Simulation summary

With r2SCAN, we obtain for H substituting for O in Ba3SiO in Imma (1 in 6) a substitutional energy of 5.28 eV. Calculations on Zn substituting for Ag (next to 5 Ag and 7 Pt) in Pt7Ag5 in P2/m (1 in 10) with SOGGA (remark: doubtful: it includes the strain energy of another functional's geometry) yield a substitutional energy of -1.01 eV. Calculations on V5W3 in Cmmm, no. 65 with r2SCAN+SOC yield an electronic DOS in a window of about ±0.4 eV centered on the Fermi energy of 1.098 states/eV per atom. With r2SCAN, we obtain for Hf3Se4 (001) in C2/m, no. 12 (11.8 Å thick film) an avg. NN distance r_NN of 2.580 Å, a film thickness (nucleus to nucleus) of 10.94 Å and a shortest nearest-neighbor distance of 2.488 Å.